Computed values

With r2SCAN, we obtain for F at the Rh(111)/TiN(111) coincidence interface with N-terminated TiN (minimum-energy site, areal solute density 1/1.00 nm⁻², commensurate 16:13 surface cells, θ = 13.9°, ε(TiN) = -0.4%, -0.4%) (remark: an idealized interface, with no sites tried inside the TiN; a lower, rearranged form isn't counted) a shortest F–Rh interatomic distance involving the solute of 2.19 Å, a shortest F–N interatomic distance involving the solute of 2.60 Å, a F solute charge from Bader analysis of -0.68 e and a F solute Voronoi volume of 13.1 Å^3.